r2SCAN meta-GGA predicts that a neutral native Rb interstitial (Rb_i) in Rb2MnI6 [Fm-3m] (36 atoms/cell) has a maximum host-atom displacement Δr_max of 1.539 Å. r2SCAN meta-GGA predicts that a neutral native Sr interstitial (Sr_i) in SrMgIrO6 [P312] (27 atoms/cell) has a maximum host-atom displacement Δr_max of 0.326 Å.